Compound; Space group; System; Theory; Remark; Fermi contact term for ⁶⁹Ga [MHz]; ⁶⁹Ga anisotropic hyperfine parameter b (A∥ = a + 2b) [MHz]
wurtzite GaN; P63mc; Al on Ga's site next to B on Ga's site, charge +1, spin 1/2, about Cs symmetry, nucleus: Ga with 4 N at 1.93 to 1.95 Å, 1.94 Å from the atom with the most spin, mean of 2 alike; r²SCAN on HSE06 geometries; "the isotropic part lacks core polarization; in a test radical the isotropic part was over 25% off the all-electron value"; -100; 1.20
zinc-blende GaAs; F-43m; Be on Ga's site next to a vacancy of As, charge +1, spin 1/2, about Cs symmetry, nucleus: Ga with 4 As at 2.45 to 2.47 Å, 4.04 Å from the atom with the most spin; DD-PBE0 on HSE06 geometries; "this charge is never the stable one; the isotropic part lacks core polarization"; 60.9; 4.55
β-Ga2O3; C2/m; Cl on O's site next to N on O's site, charge +1, spin 1/2, on the O site with 3 Ga at a mean 1.91 Å and the O site with 3 Ga at a mean 1.87 Å, about C1 symmetry, nucleus: Ga with 1 N at 1.93 Å, 4 O at 1.93 to 2.12 Å and 1 Cl at 2.41 Å, 1.93 Å from the atom with the most spin; DD-PBE0 on HSE06 geometries; the isotropic part lacks core polarization; -128; 2.02